First-principles data

Compound	System	Theory	Remark	Result
amorphous SiO₂ slab bearing 4.1 OH per square nanometer of surface	band of the O-H stretch of weakly hydrogen-bonded OH bonded to Si (one mode per cell) at the reacting site after the step O-H* + SiMe3Cl → O-SiMe2Cl* + CH4, 1.5 nm² cell	PBEsol	not checked against measurements; one small patch, and a learned potential made the glass; the product may have lower forms; rough, from few k-points	sum of the two in-plane components of the infrared intensity per cell 1600 km/mol
β-Si₃N₄(0001) with 6.0 NH₂/nm² and 6.0 NH/nm²	band of the symmetric N-H stretch of weakly hydrogen-bonded NH2 bonded to Si (5 modes per cell) at the reacting site before the step Mo(CO)6 → Mo(CO)5* + CO, 1.5 nm² cell	rev-vdW-DF2	not checked against measurements	IIR per cell (E ⊥ surface) 0.2 km/mol
fully passivated Si(100)-2×1 with one NH₂ on each dimer atom along one side of the row and one H on each along the other	band of the bend of SiH bonded to three Si (2 modes per cell) at the reacting site after the step N-H* + SiMe3(NMe2) → N-SiMe3* + HNMe2, 1.2 nm² cell	r2SCAN+rVV10	not checked against measurements; this method's intensities are noisy on Si and Ge, and weak ones by twofold or more; the product may have lower forms	IIR per cell (E ⊥ surface) 0.8 km/mol
hydroxylated MgO(111), with 13.1 bridging OH per nm²	band of the O-H stretch of OH bonded to three Mg (6 modes per cell) at the reacting site before the step O-H* + HfCl4 → O-HfCl3* + HCl, 0.9 nm² cell	PBEsol	not checked against measurements	IIR per cell (E ⊥ surface) 14 km/mol
GaAs(110), with one OH on each top Ga and one H on each top As	band of the Ga-O stretch of OH bonded to Ga (mixed with the motion of the slab's own bonds; 6 modes per cell), 1.4 nm² cell	PBEsol	not checked against measurements	IIR per cell (E ⊥ surface) 93 km/mol
hydroxylated m-HfO₂(001) with 7.6 bridging OH/nm²	band of the O-H stretch of OH bonded to three Hf (one mode per cell) at the reacting site after the step O-H* + HfCl4 → O-HfCl3* + HCl, 1.1 nm² cell	rev-vdW-DF2	not checked against measurements; the product may have lower forms	IIR per cell (E ⊥ surface) 0.9 km/mol
AlN(101̄0) slab with a single H adsorbed on every top-layer N and a single NH₂ on every top-layer Al	band of the bend of NH bonded to Al and Hf (the higher in wavenumber of 2 such; one mode per cell) at the reacting site after the step N-H* + HfCl4 → N-HfCl3* + HCl, 0.9 nm² cell	PBEsol	not checked against measurements; the product may have lower forms	IIR per cell (E ⊥ surface) 51 km/mol
amorphous Al₂O₃ slab bearing 7.2 OH per square nanometer of surface	band of the O-H stretch of OH bonded to Al (3 modes per cell), 1.1 nm² cell	PBEsol	not checked against measurements; one small patch, and a learned potential made the glass	IIR per cell (E ⊥ surface) 46 km/mol
H-terminated Si₀.₅Ge₀.₅(100)-(2×1) (one H per dimer atom)	band of the bend of SiH bonded to three Ge (2 modes per cell) at the reacting site before the step Si-H* + HfCl4 → Si-HfCl3* + HCl, 1.2 nm² cell	PBEsol	not checked against measurements; one random arrangement of the alloy; rough, from few k-points	sum of the two in-plane components of the infrared intensity per cell 680 km/mol
Ge(100)-(2×1), with one OH and one H on each dimer, and every OH on the same side of the row	band of the antisymmetric C-H stretch of CH3 bonded to C (6 modes per cell) at the reacting site after the step O-H* + Hf(NEtMe)4 → O-Hf(NEtMe)3* + HNEtMe, 1.3 nm² cell	PBEsol	not checked against measurements; the product may have lower forms	IIR per cell (E ⊥ surface) 45 km/mol
clean (0001) surface of ruthenium	band of the rock of NH2 bonded to N and Ru (mixed with the twist of NH2 bonded to N and Ru; one mode per cell) at the reacting site after the step N2H4 → NHNH2* + H* (N2H4 dissociates at a bond to H), 1.0 nm² cell	rev-vdW-DF2	not checked against measurements; the product may have lower forms	IIR per cell (E ⊥ surface) 0.0 km/mol
hydroxylated rutile SnO2(110), with 4.7 terminal OH and 4.7 bridging OH per nm²	band of the torsion of OH bonded to Sn (3 modes per cell), 1.3 nm² cell	rev-vdW-DF2	not checked against measurements	IIR per cell (E ⊥ surface) 41 km/mol
diamond C(111):H surface (one H per top-layer C)	band of the C-H stretch of CH bonded to three C (5 modes per cell) at the reacting site before the step C-H* + MoO2Cl2 → C-MoO2Cl* + HCl, 0.9 nm² cell	PBEsol	not checked against measurements	IIR per cell (E ⊥ surface) 64 km/mol
hydroxylated bixbyite-type In₂O₃(111) (3.4 bridging OH nm⁻²)	band of the rock of CH3 bonded to Si (mixed with the antisymmetric Si-C stretch of CH3 bonded to Si; the 2nd highest in wavenumber of 3 such; 2 modes per cell) at the reacting site after the step O-H* + SiMe3(NMe2) → O-SiMe3* + HNMe2, 1.8 nm² cell	rev-vdW-DF2	not checked against measurements; the product may have lower forms	IIR per cell (E ⊥ surface) 2.4 km/mol
H₂S/zb-ZnS(110) (one molecule per top-layer Zn, 1/3 dissociated into SH and H)	band of the S-H stretch of SH bonded to Zn (mixed with the S-H stretch of SH2 bonded to Zn; the higher in wavenumber of 2 such; one mode per cell), 1.2 nm² cell	PBEsol	not checked against measurements; rough, from few k-points	sum of the two in-plane components of the infrared intensity per cell 13 km/mol
GaN(0001) with NH₃ on one quarter of the topmost Ga atoms and NH₂ on all the others	band of the wag of NH2 bonded to Ga (mixed with the torsion of NH3 bonded to Ga; the 2nd highest in wavenumber of 3 such; 3 modes per cell), 1.0 nm² cell	PBEsol	not checked against measurements; the slab has an unscreened polarization field	IIR per cell (E ⊥ surface) 6.5 km/mol